First-principles data

[PBEsol] CdZnS2 (space group P3m1), (11-20) surface, 5.9 Å film: mean distance to the nearest neighbour = 2.323 Å, distance between the film's outermost nuclei = 4.378 Å, shortest distance between two atoms = 2.241 Å
[rev-vdW-DF2] rhombohedral GeSb₂Te₄ (space group R3m, rhombohedral), free-standing 2D crystal, 1 ML: mean distance to the nearest neighbour = 2.981 Å, height between the outermost atoms = 11.11 Å, lattice constant a = 4.242 Å